Hf5C3Sn2 (C2/m), neutral Sn vacancy, 30-atom cell by PBEsol => density of states within about 0.4 eV of the Fermi level 0.356 states/eV per atom
RuTiSr<sub>2</sub>O<sub>6</sub> (Fm-3m, cubic), neutral missing strontium atom, 40-atom cell, μ<sub>i</sub> = μ<sub>i</sub>(pure element) by PBEsol (remark: doubtful) => formation energy 6.03 eV
LuTeH (P-6m2, hexagonal) by PBEsol => elastic constant C13 43.71 GPa, elastic constant C33 161.7 GPa, elastic constant C44 74.73 GPa, Poisson's ratio (Hill average) 0.189, longitudinal speed of sound in a polycrystal 4.136 km/s, transverse speed of sound in a polycrystal 2.562 km/s
CuSr<sub>2</sub>Ba (R3m, rhombohedral), lanthanum-for-strontium substitution (site 2 of 2), 1 of 14 replaced by LDA (remark: doubtful: it includes the strain energy of another functional's geometry) => substitution energy 0.28 eV
ScVF6 (Fm-3m), neutral Sc interstitial, 32-atom cell by r2SCAN => net spin moment of the cell 11 μB, largest spin moment on one atom 2.124 μB
Ga<sub>3</sub>PtNb<sub>2</sub> (P6<sub>3</sub>/mmc, hexagonal) by PBEsol => density of states within about 0.4 eV of the Fermi level 0.374 states/eV per atom
CoRu<sub>4</sub>Ta<sub>2</sub>Ti<sub>3</sub> (P4mm, tetragonal), (110)-oriented surface, 8.6 Å thick layer by r2SCAN => surface energy 2.34 J/m²
AuNb<sub>3</sub> (Pm-3n, cubic), rhodium-for-gold substitution, 1 of 8 replaced by BEEF-vdW (remark: doubtful: it includes the strain energy of another functional's geometry) => substitution energy -0.91 eV
AgHg2InS4 (Cm) by PET-MAD-S 1.6+D3(BJ) (machine-learned potential) (remark: without LO-TO splitting) => highest zone-center phonon frequency 317 cm⁻¹
MnNiS4, sheet by r2SCAN => largest spin moment on one atom 3.042 μB
YPo (Fm-3m, cubic), (001)-oriented surface, 12.5 Å thick layer by LDA => density of states within about 0.2 eV of the Fermi level 0.675 states/eV per atom
NaNbS6 (Cc), Cl substituting for S (site 1 of 6), 1 in 24 by r2SCAN => net spin moment of the cell 1 μB, largest spin moment on one atom 0.571 μB
Sn<sub>4</sub>Te<sub>5</sub> (P-3m1, trigonal) by r2SCAN => density of states within about 0.4 eV of the Fermi level 0.452 states/eV per atom
AuBaSbTe<sub>3</sub> (P2<sub>1</sub>/m, monoclinic), (010)-oriented surface, 11.1 Å thick layer by PBEsol => electron affinity 3.64 eV
Ag2ZnAlF7 (Imma), Cd substituting for Ag (8-fold site), 1 in 8 by PBEsol => substitution energy -0.78 eV
PtCo<sub>2</sub>, thin film exposing the (001) face, slab thickness of about 11 Å by PBEsol (remark: doubtful) => spin polarisation near the Fermi level -74.21 %
rocksalt gallium nitride (Fm-3m, cubic), (110)-oriented surface, 13.4 Å thick layer by HSE06 => calculated band gap 1.04 eV [measured: bulk GaN (hexagonal, P63mc): band gap 3.44 eV (298 K)]
YLa<sub>5</sub>As<sub>6</sub> (C2/m, monoclinic), neutral yttrium self-interstitial, 36-atom cell, μ<sub>i</sub> = μ<sub>i</sub>(pure element) by r2SCAN => formation energy 2.39 eV
monoclinic lanthanum vanadate, indium-for-vanadium substitution, 1 of 4 replaced by TASK => net spin moment of the cell 2 μB, largest spin moment on one atom 0.880 μB
ordered MgSe<sub>0.5</sub>Te<sub>0.5</sub> (R3m, rhombohedral), (11-20)-oriented surface, 15.3 Å thick layer by LDA => ionization potential 5.87 eV
rutile SnO2 (P42/mnm), Te substituting for Sn, 1 in 8 by PBEsol => substitution energy 2.72 eV
DyNi2Si2 (I4/mmm) by PET-OMat-S (machine-learned potential) => formation energy -0.86 eV per atom
WMn<sub>3</sub>O<sub>6</sub> (R-3, rhombohedral), tantalum-for-tungsten substitution (site 1 of 2), 1 of 4 replaced by LDA+U (remark: not the ground state) => net spin moment of the cell 59 μB, largest spin moment on one atom 4.433 μB
CuPt<sub>2</sub>Co (P4/mmm, tetragonal), (110)-oriented surface, 7.6 Å thick layer by PBEsol => density of states within about 0.2 eV of the Fermi level 1.047 states/eV per atom, spin polarisation near the Fermi level -47.60 %, largest spin moment on one atom 2.104 μB